First-principles data

At the r²SCAN level, a neutral copper-on-nickel antisite defect in Al$_{3}$CuNi [#160] (supercell of 35 atoms) shows an average DOS within approximately ±0.4 eV of the Fermi level of 0.333 states/eV per atom.
At the PBEsol level, Zr$_{4}$ScSe$_{8}$ [#166] shows an average DOS within approximately ±0.4 eV of the Fermi level of 0.404 states/eV per atom.
At the PBEsol level, a neutral Y-on-Rh antisite in Y2RhSi2 [C2/m] (30-atom cell) shows an average DOS within approximately ±0.4 eV of the Fermi level of 0.647 states/eV per atom.
At the HISS level, Al_Cu^{0} in Ru2PtCuAl2 [No. 65] (24 atoms per supercell) shows an average DOS within approximately ±0.4 eV of the Fermi level of 0.361 states/eV per atom.
At the r²SCAN level, a tungsten-for-niobium substitution in Au$_{2}$Nb [#139] (1 of 9 replaced) shows an average DOS within approximately ±0.4 eV of the Fermi level of 0.634 states/eV per atom.
At the PBEsol level, a neutral native platinum interstitial in Pt$_{3}$SrP [#12] (supercell of 30 atoms) shows an average DOS within approximately ±0.4 eV of the Fermi level of 0.316 states/eV per atom.
At the r²SCAN level, a scandium-for-platinum substitution in Cu3Au-type Ni$_{3}$Pt (1 of 8 replaced) shows an average DOS within approximately ±0.4 eV of the Fermi level of 1.050 states/eV per atom, a spin polarisation near the Fermi level of -65.44 %, a net spin magnetisation per cell of 18.84 Bohr magnetons and a largest atomic spin magnetic moment of 0.776 Bohr magnetons.
At the HSE06 level, a neutral Sn vacancy (site 4 of 8) in Au3Cu4InSn8 [P3m1] (48-atom cell) shows an average DOS within approximately ±0.4 eV of the Fermi level of 0.351 states/eV per atom.